DFT results

## orthorhombic MgSiN2, Au substitutional on Si (Au_{Si}), 6.25% Au-doped
DFT (r2SCAN) results
a: 5.324 Å
b: 6.471 Å
lattice constant c: 5.020 Å
avg. dopant–NN distance (4 neighbors): 2.089 Å
volume change per atom: 1.978 %

## ordered Sn0.375Si0.625 (space group Pm), Al substitutional on Sn (Al_{Sn}) (site 1 of 3), substitution level 1/12
DFT-PBEsol results
a: 5.848 Å
b: 4.106 Å
lattice constant c: 8.218 Å
avg. dopant–NN distance (4 neighbors): 2.497 Å
volume change per atom: -1.059 %

## Cu4Zn2Sn2CSe7 (space group Cm), far pair
DFT (r2SCAN) results
a: 23.91 Å
b: 7.742 Å
lattice constant c: 7.868 Å
minimum distance between the two carbon atoms: 6.831 Å

## Sr2Cu2CoO2Se2 (space group I4/mmm), Mg substitutional on Cu (Mg_{Cu}), substitution level 1/8
DFT-PBEsol results
a: 3.874 Å
lattice constant c: 19.68 Å
avg. dopant–NN distance (8 neighbors): 2.688 Å
volume change per atom: 2.513 %

## IrCoGa2 (space group P4/mmm), Cu substituting for Co, 1 in 8
DFT-PBEsol results
a: 2.962 Å
lattice constant c: 5.798 Å
avg. dopant–NN distance (8 neighbors): 2.521 Å
volume change per atom: 0.664 %

## η-Ti4Cu2O, Ge substitutional on Cu (Ge_{Cu}), substitution level 1/8
DFT (r2SCAN) results
a: 11.41 Å
avg. dopant–NN distance (12 neighbors): 2.745 Å
volume change per atom: 0.517 %

## Ti7Co3 (space group P63mc)
DFT (r2SCAN) results
a: 8.196 Å
lattice constant c: 5.219 Å

## MoAl5 (space group P6322), Sn substitutional on Mo (Sn_{Mo}), substitution level 1/8
DFT (r2SCAN) results
a: 4.892 Å
lattice constant c: 8.956 Å
avg. dopant–NN distance (12 neighbors): 2.913 Å
volume change per atom: 2.201 %